Calculated properties

compound; space group; system; functional; remark; surface formation energy [J m⁻²]
thorium monoselenide (ThSe); Pm-3m; (110) facet, 10.2 Å slab; r²SCAN+SOC; -; 1.09
lithium borocarbide (LiBC); P63/mmc; (11-20) facet, 8.2 Å slab; MACE-MPA-0 (machine-learned potential); -; 2.73
NaZnAsO4; I-4; (100) surface, 10.2 Å film; SevenNet-l3i5 (machine-learned potential); -; 0.54
AuMgBa2; P4/mmm; (110) facet, 11.4 Å slab; PET-OMat-S (machine-learned potential); -; 0.30
TaReSi; P-62m; (10-10) surface, 11.8 Å film; r²SCAN; -; 2.62
In4PdPt2; R-3m; (10-11) facet, 7.2 Å slab; HSE06; doubtful: it includes the strain energy of another functional's geometry; 0.77
TiNi; Pnma; (100) facet, 10.2 Å slab; SevenNet-l3i5 (machine-learned potential); -; 1.37
MnFeCoNi; I-4m2; (100) surface, 5.2 Å film; PBEsol; -; 2.94